Simulation summary

crystal  system  method  remark  squared thickness-mode coupling factor k_t² [%]
lithium- and indium-codoped wurtzite ZnO, with 8.33% and 8.33% of cation sites occupied, respectively  0 GPa, Zn40Li4In4O48 quasirandom supercell, single configuration  DFT-HSE06  not checked against measurements  7.8
zinc- and tantalum-codoped wurtzite AlN, with 33.3% and 16.7% of cation sites occupied, respectively  0 GPa, Al24Zn16Ta8N48 quasirandom supercell, single configuration  r2SCAN+rVV10  this method missed its lab check; linear only in small strains  14.9
Hf-doped wurtzite Al0.67Sc0.33N with Hf on 12.5% of cation sites and charge-compensating vacancies on 4.17% of cation sites  0 GPa, Al24Sc16Hf6N48 quasirandom supercell, single configuration  r2SCAN+rVV10  this method missed its lab check; functionals disagree widely  29.0
magnesium- and silicon-codoped wurtzite Al0.75Sc0.25N, with 2.08% and 2.08% of cation sites occupied, respectively  0 GPa, Al34Sc12SiMgN48 quasirandom supercell, single configuration  DFT-r2SCAN  the same calculation in r2SCAN+rVV10 missed its lab check  14.1